Simulation summary

Crystal  Space group  Case  Method  Remark  Result
Ga2S3 (gallium(III) sulfide)  Imm2  S-site P (PS), 4d site at (0, 0.33, 0.24)  r2SCAN with HSE06 band edges  further charges may be stable  unpaired electrons (charge 0) 1; unpaired electrons (charge -1) 0.00
Zn3BeTe4  P-43m  Be vacancy  r2SCAN+rVV10 with HSE06 band edges  further charges may be stable  unpaired electrons (charge -1) 1; unpaired electrons (charge -2) 0.00
BaGeSi3O9  P-6c2  O self-interstitial (O_i)  r2SCAN with HSE06 band edges  further charges may be stable  unpaired electrons (charge 0) 0.00; unpaired electrons (charge -1) 1; unpaired electrons (charge -2) 0.00
Sr2SnO4 (strontium orthostannate)  Cmce  O self-interstitial (O_i)  r2SCAN with HSE06 band edges  further charges may be stable  unpaired electrons (charge +1) 1; unpaired electrons (charge 0) 0.00; unpaired electrons (charge -2) 0.00
strontium bismuth oxide (Sr2Bi2O5)  P2_1/m  Bi vacancy (VBi), 2e site (0.62, 0.25, 0.04)  r2SCAN with HSE06 band edges  -  unpaired electrons (charge +3) 0.00; unpaired electrons (charge +2) 1; unpaired electrons (charge +1) 0.00; unpaired electrons (charge 0) 1; unpaired electrons (charge -1) 0.00; unpaired electrons (charge -3) 0.00
P2N6H10S  P2_1/c  S-site Br (BrS)  r2SCAN+rVV10 with HSE06 band edges  -  unpaired electrons (charge +1) 0.00; unpaired electrons (charge 0) 1; unpaired electrons (charge -1) 0.00
K2(OH)Br  P21/m  K vacancy, site 2e at 0.2 0.25 0.38  r2SCAN with HSE06 band edges  further charges may be stable  unpaired electrons (charge 0) 1; unpaired electrons (charge -1) 0.00
CsCdBr3  P63/mmc  Se on Br's site  r2SCAN+rVV10 with HSE06 band edges  -  unpaired electrons (charge +3) 0.00; unpaired electrons (charge +1) 0.00; unpaired electrons (charge 0) 1; unpaired electrons (charge -1) 0.00